Computed values

Task: estimate the HSE06 result for TaGeP (space group P4/nmm).
Answer: density of states within about 0.2 eV of the Fermi level 0.141 states/eV per atom, shear modulus (Hill average) 122.5 GPa, Young's modulus (Hill average) 299.2 GPa, elastic constant C11 325.1 GPa, elastic constant C12 103.1 GPa and elastic constant C13 79.73 GPa

Q: What does PBEsol give for SrAg2Ga (space group R-3m) ([1-100] axis strained uniaxially by -0.8%) (remark: without LO-TO splitting)?
A: The highest zone-center phonon frequency is 178 cm-1.

Task: estimate the HSE03 result for Pt2SiGe3 (space group P3m1) (remark: without LO-TO splitting).
Answer: highest zone-center phonon frequency 420 cm-1

Q: What does revTPSS give for Ca2PdAu (space group Fm-3m)?
A: The formation energy is -0.61 eV/atom.